Computed values

crystal, symmetry, theory, result
Se2 Sr1 Ta1, P-6m2, PBE, calculated band-gap energy 0.00 eV
Cl3 Y1, C2/m, PBE+D3(BJ), calculated lowest direct band-gap energy E_dir 4.626 eV